amorphous InGaZnO4 of low density (4.75 g/cm³), O atom (bonded to 1 In and 2 Zn; 3.52 Å from the defect) at an O vacancy (charge +2; the missing O was bonded to 1 In, 1 Ga and 1 Zn; nearest metals In at 2.4 Å, Zn at 2.5 Å, Ga at 3.0 Å, Ga at 3.4 Å and Zn at 3.8 Å)
functional: LAK on r2SCAN geometries
remark: such values missed their lab check; a learned potential made the glass; includes a lasting rearrangement of the glass
quadrupole coupling C_Q of ¹⁷O: 4.92 MHz